Computed values

Crystal & Space group & Case & Theory & Work function [eV] \\
\hline
WPt$_{2}$(010) surface & Immm & 7.9 Å film & r2SCAN+SOC & 5.15 \\